Simulation summary

Within r2SCAN+rVV10, the reaction MoO2Cl2 → MoOCl2* + O* at a full inhibitor layer of aniline (bound by aniline → C6H6N* + H*; 4.5 per nm²) on clean C54-TiSi2(001) (supercell area of 1.57 nm²) (remark: not checked against measurements; the slab has a lower form) is found to have a reaction energy from the separated reactants to the adsorbed products of -1.13 eV.
The reaction Si-O + HBr → Si-Br + H-O of one molecule with one Si-O bond in SiO2 glass (single site chosen for a low-energy product: bond length 1.62 Å, Si under attack with 4 O neighbors, departing O with 2 Si neighbors and a bond angle of 143°) was studied in r2SCAN+rVV10 (remark: this method missed its lab check on reaction energies; a learned potential made the glass), where its reaction energy relative to the gas-phase molecule and the pristine glass (negative = exothermic) equals -0.32 eV.
Within rev-vdW-DF2, the loss of one H atom from adsorbed CH3C(O)2CHC(CH)O to the Ru(10-15) surface, leaving CH3C(O)2CC(CH)O* and H* (remark: not checked against measurements) is found to have a reaction energy with each species adsorbed separately of -0.30 eV.
the reaction cyclo[CH(O)CHCHCHCH]* → (Cp)* + O* on W(110) was studied in optB88-vdW//rev-vdW-DF2 (remark: not checked against measurements), where its reaction energy with each species adsorbed separately equals -1.49 eV.
Within optB88-vdW//rev-vdW-DF2, SiH3OC(CF3)(CHC(CF3)(O))* → SiH2OC(CF3)(CHC(CF3)(O))* + H* on Rh(211) (remark: not checked against measurements) is found to have a reaction energy with each species adsorbed separately of -1.10 eV.
the reaction Ni(tmeda)Cl2* + Al(C2H5)2* → Ni(tmeda)Cl* + Al(C2H5)2Cl* on Al/Ni-terminated NiAl(110) (tmeda: tetramethylethylenediamine) was studied in RPBE//rev-vdW-DF2 (remark: this method puts whole depositions too far uphill), where its reaction energy with each species adsorbed separately equals -0.80 eV.
the reaction Ru(Me-amd)2(CO)2* → Ru(CH3NC(CH3)NCH2)(Me-amd)(CO)2* + H* on Ru/Si-terminated CsCl-type RuSi(110) (Me-amd: N,N'-dimethylacetamidinate) was studied in optB88-vdW//rev-vdW-DF2 (remark: this method puts whole depositions too far uphill), where its reaction energy with each species adsorbed separately equals -1.63 eV.
The etch step *Ti + *OH + HF(g) + H2O(g) → *Ti-F + H2O(g) + H2O(g) (HF turning OH into H2O, with H2O as the proton's relay) on anatase TiO2(001) hydroxylated to 4.7 terminal OH per nm² (cell area 1.28 nm²) was studied in RPBE//r2SCAN+rVV10 (remark: not checked against measurements; other bonds change too), where its reaction energy from the separated reactants to the separated products equals -0.52 eV, its reaction energy with products still adsorbed, relative to the separated reactants equals -0.38 eV and its desorption energy of the two gaseous products together equals -0.14 eV.
the reaction SiH3Br* → SiH3* + Br* on Mo(111) was studied in r2SCAN+rVV10//rev-vdW-DF2 (remark: not checked against measurements), where its reaction energy with each species adsorbed separately equals -2.49 eV.
The reaction Cl* + H* → HCl(g) (recombinative desorption) at the two atoms of one dimer (Ge-Cl and Ge-H) on otherwise Cl-terminated Ge(001)-(2×1) (surface supercell of 2.56 nm²) was studied in rev-vdW-DF2//r2SCAN+rVV10 (remark: not checked against measurements), where its overall reaction energy, products separated equals 1.53 eV, its reaction energy to the adsorbed products, before desorption equals 1.10 eV and its desorption energy of the volatile product equals 0.43 eV.
The reaction Ru(EtCp)2 → Ru(EtCp)* + EtCp* (Ru(EtCp)2 = bis(ethylcyclopentadienyl)ruthenium) on amorphous WO3 with 4.1 OH/nm² (model of the native oxide on W) (supercell area of 1.46 nm²) was studied in rev-vdW-DF2//r2SCAN+rVV10 (remark: not checked against measurements; one patch of a glass that a learned potential made), where its reaction energy from the separated reactants to the adsorbed products equals 0.84 eV.
Within r2SCAN+rVV10//rev-vdW-DF2, the reaction tmm* → CH2C(CH)CH2* + H* on Al-terminated θ-CuAl2(001) (tmm: trimethylenemethane) (remark: not checked against measurements; the surface itself rearranges) is found to have a reaction energy with each species adsorbed separately of 0.96 eV.